Simulation summary

## amorphous Ge28In8Te59Se5
r2SCAN with HSE06's shift results
remark: a learned potential made the glass
refractive index (1550 nm): 4.202

## glassy 78.8TiO₂·21.2Nb₂O₅
r2SCAN results
remark: a learned potential made the glass
static dielectric constant: 29.650

## glassy 49.3Al₂O₃·37.3GeO₂·13.4TiO₂
r2SCAN results
remark: a learned potential made the glass
static dielectric constant: 9.650

## glassy 85.1HfO₂·14.9Ta₂O₅
r2SCAN with HSE06's shift results
remark: a learned potential made the glass
calculated band gap energy by the Tauc method: 4.899 eV
refractive index (633 nm): 2.144